First-principles data

Formula	Symmetry	Theory	Formation energy [eV/atom]	observed
Tc₇Ni₉	I4/mmm, tetragonal	r2SCAN	0.1	-
Zr3RuO	Cmcm	r2SCAN	-1.4	-
La3AgO	Cmcm	r2SCAN	-1.3	-
Na₅Tm₄Si₄O₁₆F	I-4, tetragonal	r2SCAN+rVV10	-3.3	-
beta-sodium trioxovanadate(V)	Pnma, orthorhombic	r2SCAN	-2.5	NaVO3 (C2/c): formation enthalpy = -1145.8 kJ/mol (298 K)
Mg₃MnO₄	I4/mmm, tetragonal	r2SCAN+U	-2.8	-
BaSrTa₂O₇	Immm, orthorhombic	r2SCAN	-3.3	-
Pb₄SnTeS₄	R3m, rhombohedral	r2SCAN+rVV10	-0.6	-
Zn₂Ti₃O₈	P6₃mc, hexagonal	r2SCANh	-2.8	-
NaSnN	P6₃mc, hexagonal	r2SCAN+rVV10	-0.2	-
tin monoarsenide (SnAs)	Pm-3m, cubic	r2SCAN	0.3	-
Ca3Rh7B2	R-3m	r2SCAN	-0.5	-
K₂Pd₃S₄	Fddd, orthorhombic	r2SCAN+rVV10	-0.8	-
Cu2GeTe3	Imm2	r2SCAN	-0.1	Cu2GeTe3 (phase not stated): formation enthalpy = -92 kJ/mol (298 K, EMF)
Rh₃Al₂B₂	Cmmm, orthorhombic	r2SCAN	-0.6	-
ordered Hg₀.₈Zn₀.₂Te	R3m, rhombohedral	HSE06+D3	-0.2	-